DFT results

Compound  Symmetry  Case  Theory  Remark  Result
HfTiSe2Te2  P3m1  -0.5% biaxial strain in the (0001) plane  LDA  doubtful  electronic DOS in a window of about ±0.2 eV centered on the Fermi energy 0.303 states/eV per atom
Hf2AuCuSi4  P-4m2  +0.8% biaxial strain in the (110) plane  PBEsol  -  electronic DOS in a window of about ±0.2 eV centered on the Fermi energy 0.389 states/eV per atom; E(ε) − E(0) 1.777 meV/atom; mean in-plane stress σ_∥ (positive = tensile) 2.336 GPa
hcp aluminum  -  +1% biaxial strain in (0001), no Poisson relaxation  PBE  -  electronic DOS in a window of about ±0.2 eV centered on the Fermi energy 0.427 states/eV per atom; Fermi velocity averaged over the Fermi surface 14.68 10⁵ m/s; E(ε) − E(0) 2.073 meV/atom; mean in-plane stress σ_∥ (positive = tensile) 1.772 GPa
ordered Hf0.5Ti0.5Te2  #164  -  LDA  -  electronic DOS in a window of about ±0.2 eV centered on the Fermi energy 0.384 states/eV per atom
Ge2SbGaTe5  #156  +1.5% equibiaxial strain in (0001)  rev-vdW-DF2  doubtful  electronic DOS in a window of about ±0.2 eV centered on the Fermi energy 0.265 states/eV per atom
LaRe3Si2  #191  +1% equibiaxial strain in (0001)  rSCAN  doubtful: the k-mesh, or the interpolation on it, may be too coarse  electronic DOS in a window of about ±0.2 eV centered on the Fermi energy 0.754 states/eV per atom
Mo5Cr2  #69  +2% biaxial strain in (001), no Poisson relaxation  revPBE  -  electronic DOS in a window of about ±0.2 eV centered on the Fermi energy 0.758 states/eV per atom
CrPbO4  Cmmm  -  PBEsol  -  electronic DOS in a window of about ±0.2 eV centered on the Fermi energy 0.417 states/eV per atom; spin polarization near the Fermi level 96.46 %; largest local spin magnetic moment μ_spin 1.991 μB